Computed values

Cu2AgAsSe3S (Cm, #8) / r2SCAN0 / calculated smallest direct gap 1.359 eV
PtSSe (R3m, #160), R3m configuration, 50% heteroatomic pairs / r2SCAN+D3(BJ) / density 8.319 g/cm³ / mean distance to the nearest neighbour 2.438 Å
KRbH2S2O6 (P1, #1), uniaxial strain ε = +3% along [001] / PBEsol (remark: doubtful) / hole mass (harmonic mean over directions) 4.390 m_e
CdMgSrSi2 (P42/mmc, #131) / LDA / volume 21 Å³/atom
MnCN2 (P-6m2) / r²SCAN / net moment 0.0 μB/atom
V2HfSe6 (C2/m, #12) / r2SCAN+rVV10 / energy of formation -1.1 eV/atom
Si7C (Pm, #6), P = 2.5 GPa / GFN1-xTB (tight binding) / volume 18 Å³/atom
AuTlSe (P4/nmm, #129) / rev-vdW-DF2 / shear modulus (Hill average) 7.57 GPa / Young's modulus (Hill average) 21.26 GPa / elastic constant C11 49.14 GPa / elastic constant C12 24.18 GPa / elastic constant C13 35.17 GPa / elastic constant C33 45.72 GPa